Computed values

At the r2SCAN meta-GGA level, the (0001) surface of ZnTa3Se6 in P6322 shows a surface energy γ of 0.36 J m-2.
According to r2SCAN meta-GGA, the (0001) surface of Hf4N5 in R-3m has a surface energy γ of 0.66 J m-2.
According to r2SCAN meta-GGA, the (201) NiFeSi4 surface in P4/mmm (non-spin-polarized) has a surface energy γ of 1.74 J m-2.
According to r2SCAN meta-GGA, the (001) WK3S4 surface in Pnma has a surface energy γ of 0.24 J m-2.
According to r2SCAN+rVV10, the (110) ReTlO4 surface in Pbcn has a surface energy γ of 0.25 J m-2.
At the r2SCAN meta-GGA level, the (01-15) ordered Mg0.5Cd0.5S surface in R32 shows a surface energy γ of 0.38 J m-2.
According to r2SCAN meta-GGA, the (001) surface of Pt5AlSi in P4/mmm has a surface energy γ of 2.05 J m-2.
According to r2SCAN meta-GGA, the (123) surface of Na14Li in I4/m has a surface energy γ of 0.24 J m-2.
At the r2SCAN+D4 level, the (0001) WOS surface in R3m (remark: may be polar) shows a surface energy γ of 0.29 J m-2.
At the r2SCAN meta-GGA level, the (01-12) Os4Re4HfScHo2 surface in P3m1 shows a surface energy γ of 2.58 J m-2.
At the r2SCAN meta-GGA level, the (102) AlRh surface in Pnma shows a surface energy γ of 1.85 J m-2.
At the r2SCAN meta-GGA level, the (21-31) surface of Ba4Zn4Ge19 in R3c (remark: may be polar) shows a surface energy γ of 0.77 J m-2.
According to r2SCAN+rVV10, the (101) CdSr2S3 surface in Pnma has a surface energy γ of 0.76 J m-2.
According to r2SCAN+rVV10, the (132) BiS2 surface in Cmc21 has a surface energy γ of 0.49 J m-2.
According to r2SCAN meta-GGA, the (001) scheelite-type CrSrO4 surface (non-spin-polarized) has a surface energy γ of 0.47 J m-2.
At the r2SCAN meta-GGA level, the (103) W3Si4 surface in I4/mmm shows a surface energy γ of 2.57 J m-2.